Computed values

1. GeSn2S6 [R-3]: r²SCAN+D3(BJ) (remark: doubtful) hole mass (harmonic mean over directions) 1.460 m_e
2. MgZn$_{2}$Cd$_{2}$Te$_{5}$ [No. 1]: r²SCAN hole mass (harmonic mean over directions) 0.269 m_e, shear modulus (Hill average) 17.47 GPa, Young's modulus (Hill average) 46.17 GPa, highest zone-centre vibration of the computed cell 248.3 cm⁻¹, energy of mixing from MgZn4Te5 and MgCd4Te5 in the I-4 structure 3.063 meV/atom, Poisson's ratio (Hill average) 0.321